Simulation summary

crystal & symmetry & case & functional & remark & result \\
\hline
amorphous Al2O3 with 7.2 F per nm² & - & surface Al atom (bonded to 2 F and 3 O, and to Cl of the adsorbate; 3.3 Å below the adsorbate-free surface's top heavy atom) beside intact adsorbed TiCl4, coverage 0.90 per nm² & r2SCAN on r2SCAN+rVV10 geometries & one small patch, and a learned potential made the glass; the surface is metastable, as it has a lower form; partly dissociated, with a bond stretched by over 18%; a bond of the surface opens & ground-state Bader charge of Al 2.52 e; QTAIM charge of Al in the presence of the core hole, including the hole's charge 2.96 e \\
NiAl(110) (clean surface) & - & surface Al atom (bonded to 6 Ni and 4 Al, and to F of the adsorbate; 0.1 Å above the adsorbate-free surface's top heavy atom; one of 2 alike) beside reacted F2 (split into 2 × F (on Al)), coverage = 1.08/nm2 & r2SCAN on r2SCAN+rVV10 geometries & other products may be lower & ground-state Bader charge of Al 1.73 e; QTAIM charge of Al in the presence of the core hole, including the hole's charge 0.40 e \\
AlN(10-10) (clean surface) & - & Al atom (bonded to 2 C and Cl, and to N of the surface) of intact adsorbed AlMe2Cl, coverage = 1.08/nm2 & r2SCAN on r2SCAN+rVV10 geometries & at best metastable, as a reacted form is lower & ground-state Bader charge of Al 2.32 e; QTAIM charge of Al in the presence of the core hole, including the hole's charge 2.32 e; adsorbate's uptake of Bader electrons in response to core ionisation (overstates the charge transfer) 0.36 \\
single Al interstitial in H-free a-SiOC containing 9% C & - & charge state q = 0, arithmetic mean over cells & DFT (r2SCAN) & the glass is a bond-switching model; charge or spin leaves the guest in some cells & atoms-in-molecules charge of Al at the migration TS 1.04 e; N↑ − N↓ at the saddle point of migration 1 Bohr magnetons; Al nearest-neighbor distance at the top of the migration barrier 1.99 angstrom; host strain energy at the saddle point of the hop 3.78 eV \\
diamond-cubic Ge & Fd-3m & Al on Ge's site next to N on Ge's site, at the measured lattice, charge 0, atom: Al with 1 N at 2.01 Å and 3 Ge at 2.51 to 2.52 Å, part of the defect & DFT (r2SCAN) & - & ground-state Bader charge of Al 1.94 e \\
RuAl(110) (clean surface) & - & Al atom (bonded to O and 2 C, and to 2 Ru of the surface) of intact adsorbed AlMe2(OiPr), coverage = 1.00/nm2 & r2SCAN on r2SCAN+rVV10 geometries & at best metastable, as a reacted form is lower & ground-state Bader charge of Al 2.18 e; QTAIM charge of Al in the presence of the core hole, including the hole's charge 1.66 e; adsorbate's uptake of Bader electrons in response to core ionisation (overstates the charge transfer) 1.27 \\
Si(100)-p(2×2) (clean, buckled dimers) & - & Al atom (bonded to 3 Cl, and to Si of the surface) of intact adsorbed AlCl3, coverage = 0.85/nm2 & r2SCAN on r2SCAN+rVV10 geometries & - & ground-state Bader charge of Al 2.20 e; QTAIM charge of Al in the presence of the core hole, including the hole's charge 1.50 e; adsorbate's uptake of Bader electrons in response to core ionisation (overstates the charge transfer) 1.21 \\
silicon carbide & P6$_3$mc & one Al atom replacing one C atom at the (5,3)-type triple Shockley SF on (0001), polytype 4H, Zhdanov numbers along the outward normal of the Si face, net charge -1 & r2SCAN (VASP) & - & Bader charge of Al at the site nearest the fault plane 1.9 e; minimum Al–Si separation for the site nearest the fault plane 2.178 angstrom; off-center displacement of Al at the site closest to the fault plane 0.03 angstrom; net atomic charge of Al from Bader analysis, far from the fault 1.9 e; d$_{min}$(Al–Si) far from the fault 2.175 angstrom; off-center displacement of Al far from the fault 0.01 angstrom \\
added Al atom in organosilicate glass (SiCOH), methyl-to-silicon ratio 2:3 & - & charge 0 e, most stable site in each amorphous cell, cell-averaged & DFT (r2SCAN) & the glass is a bond-switching model & Bader charge of Al 2.10 e; total spin moment of the cell 1 Bohr magnetons \\
monoclinic-phase HfO$_2$(001) capacitor with Ti$_3$AlC(001) electrodes & - & Al atom (bonded to 1 O at 1.87 Å and 8 Ti at 2.76 to 3.04 Å; in the electrode's outer plane) in a stack & DFT (r2SCAN) & one small model of the interface; the stack's own moments are left out & ground-state Bader charge of Al -0.36 e \\
clean (111) surface of aluminum & - & surface Al atom (bonded to 6 Al, and to N of the adsorbate; 0.7 Å above the adsorbate-free surface's top heavy atom) beside intact adsorbed SiMe3(NMe2), coverage = 0.91/nm2 & r2SCAN on r2SCAN+rVV10 geometries & - & ground-state Bader charge of Al 0.49 e; QTAIM charge of Al in the presence of the core hole, including the hole's charge -0.54 e \\
ruthenium & P6$_3$/mmc & cleavage along a (0001) plane doped with Al at Ru sites, Al coverage 3.95 atoms nm⁻² or 1 per 4 primitive 1×1 cells, no net cell charge, cleavage through a 2.13 Å interlayer gap, Al on the relaxed free surface after separation & DFT (r2SCAN) & - & Bader charge on Al 1.59 e; minimum Al-Ru distance 2.709 angstrom; height h_Al above the highest host surface atom 0.16 angstrom \\
interstitial Al in amorphous Ta$_4$N & - & inserted into the largest voids, then relaxed, average over sites & DFT (r2SCAN) & a learned potential made the glass & QTAIM charge of Al at the saddle point of the hop with the smallest migration barrier 0.69 e; V$_{Bader}$(Al) at the lowest-barrier saddle point 11.6 Å^3; Al magmom at the transition state of the easiest hop 0.0 Bohr magnetons; nearest-neighbor distance of Al at the saddle point of the lowest-barrier hop 2.23 angstrom \\
clean (111) surface of rhodium & - & Al atom (bonded to 3 C, and to 3 Rh of the surface) of intact adsorbed AlMe3, coverage = 1.01/nm2 & r2SCAN on r2SCAN+rVV10 geometries & - & ground-state Bader charge of Al 2.18 e; QTAIM charge of Al in the presence of the core hole, including the hole's charge 1.61 e; adsorbate's uptake of Bader electrons in response to core ionisation (overstates the charge transfer) 1.30 \\
clean (111) surface of copper & - & Al atom (bonded to 3 Cl, and to 3 Cu of the surface) of intact adsorbed AlCl3, coverage = 1.14/nm2 & r2SCAN on r2SCAN+rVV10 geometries & - & ground-state Bader charge of Al 2.22 e; QTAIM charge of Al in the presence of the core hole, including the hole's charge 1.70 e; adsorbate's uptake of Bader electrons in response to core ionisation (overstates the charge transfer) 1.24 \\
interstitial Al in amorphous W$_{36}$Si$_{14}$N$_{50}$ & - & inserted into the largest voids, then relaxed, average over sites & DFT (r2SCAN) & a learned potential made the glass & QTAIM charge of Al at the saddle point of the hop with the smallest migration barrier 2.41 e; V$_{Bader}$(Al) at the lowest-barrier saddle point 4.8 Å^3; Al magmom at the transition state of the easiest hop 0.0 Bohr magnetons; nearest-neighbor distance of Al at the saddle point of the lowest-barrier hop 1.84 angstrom \\